DFT results

At the r2SCAN level, Sr4Sn5Si2 in P2/m shows a nearest-neighbour spacing d(Si–Si) of 2.36 angstrom, a distance between the nearest tin and silicon atoms of 2.66 angstrom, a nearest-neighbour spacing d(Sn–Sn) of 2.94 angstrom and a distance between the nearest strontium and silicon atoms of 3.43 angstrom.
According to r2SCAN, hexagonal Tb$_2$Ni$_{12}$P$_7$ in P$\bar{6}$ has a distance between the nearest nickel and phosphorus atoms of 2.13 angstrom and a distance between the nearest terbium and phosphorus atoms of 2.86 angstrom.
According to r2SCAN, orthorhombic Sr$_6$AgSi$_2$ in Immm has a nearest-neighbour spacing d(Si–Si) of 2.44 angstrom, a distance between the nearest strontium and silicon atoms of 3.16 angstrom and a distance between the nearest strontium and silver atoms of 3.38 angstrom.
According to r2SCAN, RaCrS3 in P63/mmc has a distance between the nearest chromium and sulfur atoms of 2.37 angstrom and a distance between the nearest radium and sulfur atoms of 3.42 angstrom.
According to r2SCAN, orthorhombic Cs$_2$BeGeO$_4$ in Fddd has a distance between the nearest beryllium and oxygen atoms of 1.68 angstrom, a distance between the nearest germanium and oxygen atoms of 1.76 angstrom and a distance between the nearest cesium and oxygen atoms of 3.20 angstrom.
At the r2SCAN+rVV10 level, triclinic tellurium(IV) iodide (TeI$_4$) in P$\bar{1}$ shows a distance between the nearest tellurium and iodine atoms of 2.76 angstrom.
At the r2SCAN level, orthorhombic V$_3$FeGa$_2$ in Cmmm shows a nearest-neighbour spacing d(V–V) of 2.58 angstrom, a distance between the nearest vanadium and iron atoms of 2.61 angstrom, a nearest-neighbour spacing d(Ga–Ga) of 2.62 angstrom and a distance between the nearest iron and gallium atoms of 2.63 angstrom.
At the r2SCAN level, trigonal MgAg$_3$Ga$_7$ in P3m1 shows a distance between the nearest silver and gallium atoms of 2.71 angstrom, a nearest-neighbour spacing d(Ga–Ga) of 2.74 angstrom and a distance between the nearest magnesium and silver atoms of 2.84 angstrom.